| Formula | Space group | System | Method | Remark | Maximum zone-center phonon frequency (no LO-TO splitting) [cm⁻¹] |
|---|---|---|---|---|---|
| Ti | P6/mmm | +0.8% biaxial strain in the (11-20) plane | GFN1-xTB (tight binding) | without LO-TO splitting | 280 |